Simulation summary

Calculations on a neutral missing O atom (Va_O) (site 3 of 4) in MgMnVP2O8F2 (P-1, no. 2) (30-atom cell, from the pure elements) with DFT-PBEsol yield an E_form of 4.43 eV.
Calculations on a F substitutional on O (FO) (next to 3 Ir) in TiIr3O8 (R-3, no. 148) (1 in 16) with DFT-PBEsol yield an electronic DOS in a window of about ±0.4 eV centered on the Fermi energy of 0.469 states/eV per atom.
With DFT-r2SCAN, we obtain for Zn substituting for Cd (site 4 of 6) in Cd6HgS4Se3 (R3m) (1 in 18) a substitution energy E_sub of -0.24 eV.
With MACE-MPA-0 (machine-learned potential), we obtain for the (010) face of VCr5 (Cmmm, no. 65) (18.0 Å film) a surface formation energy of 3.18 J/m^2.
Calculations on a Bi substitutional on Ti (BiTi) in ilmenite nickel titanium oxide (R-3, no. 148) (1 in 8) with r²SCAN+rVV10 (remark: not the ground state) yield a substitution energy E_sub of 8.11 eV.
Calculations on a Pb substitutional on Al (PbAl) (site 2 of 2) in ordered LaIn0.2Al0.8 (P4/mmm, no. 123) (1 in 16) with r²SCAN+SOC yield an electronic DOS in a window of about ±0.4 eV centered on the Fermi energy of 0.495 states/eV per atom.
Calculations on a two-dimensional structure of CdSn2O2Br2 with DFT-r2SCAN yield a CBM depth below vacuum of 3.26 eV.
Calculations on a Re substitutional on Zn (ReZn) in wurtzite zinc(II) sulfide (1 in 24) with DFT-PBEsol yield a substitution energy E_sub of 5.01 eV.
With DFT-HSE06, we obtain for a Cu substitutional on Ni (Cu_Ni) (next to 8 Ni and 4 V) in V4Ni5 (I4/mmm, no. 139) (1 in 15) a substitution energy E_sub of 0.29 eV.
With DFT-HSE06, we obtain for a neutral native Si interstitial (Si_i) in NaY3SiS7 (P6_3, no. 173) (24-atom cell, from the pure elements) an E_form of 3.77 eV.
With PBEsol+SOC, we obtain for a Li substitutional on Ga (LiGa) in wolframite-type gallium tantalate (P2/c, no. 13) (1 in 4) a cell spin magnetic moment of 1.999 μB, a largest local magnetic moment (spin contribution) of 0.258 μB and a maximum absolute local orbital moment of 0.003 μB.
With DFT-PBEsol, we obtain for a neutral missing Al atom (VAl) (site 2 of 5) in GaAl5N5P (Cm, no. 8) (36-atom cell, from the pure elements) an E_form of 2.31 eV.
Calculations on the (001) face of La2GaN3 (C2/c, no. 15) (5.9 Å film) with HISS (remark: doubtful: it includes the strain energy of another functional's geometry) yield a surface formation energy of 1.46 J/m^2.
With vdW-DF3-opt1, we obtain for BaZnSn (Cmcm) an electronic DOS in a window of about ±0.4 eV centered on the Fermi energy of 0.397 states/eV per atom.
Calculations on Bi substituting for Si (site 4 of 5) in Si4C (C2) (1 in 32) with DFT (LDA) (remark: doubtful: it includes the strain energy of another functional's geometry) yield a substitution energy E_sub of 2.35 eV.
With DFT-PBEsol, we obtain for a neutral S vacancy in In2S (R-3m) (24-atom cell, In-rich) an E_form of 0.63 eV.
With DFT (LDA), we obtain for an In substitutional on Sn (InSn) (site 2 of 2) in AgSn2As3 (Cc, no. 9) (1 in 12) (remark: doubtful: it includes the strain energy of another functional's geometry) a substitution energy E_sub of -0.15 eV.
With DFT-PBEsol, we obtain for the (001) face of SbVO4 (P2_1/c, no. 14) (5.2 Å film) (remark: not the ground state) a net magnetic moment μ of 0.00 μ_B/atom.
With DFT-PBEsol, we obtain for a neutral missing Nb atom (VNb) (next to 3 Cu, 1 Ru and 4 W) in Nb4W2RuCu (R-3m, no. 166) (32-atom cell) an electronic DOS in a window of about ±0.4 eV centered on the Fermi energy of 0.631 states/eV per atom.
With HISS, we obtain for a neutral Pd vacancy in LaPdNiSb2 (P4/nmm) (30-atom cell) an electronic DOS in a window of about ±0.4 eV centered on the Fermi energy of 0.329 states/eV per atom.
With DFT-HSE06, we obtain for Sc4SnS3 (Cmmm, no. 65) a calculated band gap E_g of 0.00 eV.
Calculations on a neutral missing Ag atom (VAg) in PtPd9Ag2 (P4/mmm, no. 123) (24-atom cell) with DFT-PBEsol yield an electronic DOS in a window of about ±0.4 eV centered on the Fermi energy of 1.391 states/eV per atom.
Calculations on a neutral missing Se atom (VSe) (next to 1 Sn and 2 Ta) in TaSn2S4Se2 (P1, no. 1) (36-atom cell, from the pure elements) with PET-OMAD-S (machine-learned potential) (remark: doubtful: it includes the strain energy of another functional's geometry) yield an E_form of 1.44 eV.
With DFT-HSE06, we obtain for a (100) film of RhNi3 (about 8 Å thick ({0001} on the underlying hexagonal axes), with Co for the outermost Ni) an electronic DOS in a window of about ±0.2 eV centered on the Fermi energy of 0.276 states/eV per atom, a spin polarization P close to the Fermi level of -14.20 % and a largest local magnetic moment (spin contribution) of 2.328 μB.
Calculations on a Zr substitutional on Hf (ZrHf) in hafnium trisulfide (P2_1/m, no. 11) (1 in 12) with r²SCAN+D3(BJ) yield a substitution energy E_sub of -0.19 eV.
With PBEsol+DMFT, we obtain for Al substituting for Co (8-fold site) in Co5Si3 (P63/mcm) (1 in 20) a max. long-lived d moment (PM state) of 0.379 μB and a largest instantaneous d-electron local moment of 1.390 μB.
Calculations on Ag2SiTe3 (Cc, no. 9) with DFT-PBEsol (remark: doubtful: the gap is so narrow that the bands may be inverted) yield an electron effective mass of 0.05 mₑ.
With DFT-r2SCAN, we obtain for ordered GaP0.75As0.25 (Cc, no. 9) a unit-cell parameter a of 7.761 Å, a unit-cell parameter b of 13.44 Å and a lattice parameter c of 7.478 Å.
Calculations on CoNiCu3 (I4mm, no. 107) with PET-OMat-S (machine-learned potential) yield an average volume per atom of 11.4 A^3/atom.
Calculations on CsRbNa2Cu2P2 (Pm) with MACE-MPA-0 (machine-learned potential) yield a formation energy per atom of -0.32 eV atom⁻¹.
With TM, we obtain for a neutral missing Sn atom (VSn) (next to 4 Si) in SnSi4C (Cm, no. 8) (36-atom cell, from the pure elements) (remark: doubtful: it includes the strain energy of another functional's geometry) an E_form of 1.04 eV.
With DFT-PBEsol, we obtain for AgCd2GaS4 (I-42m) an electron effective mass of 0.12 mₑ.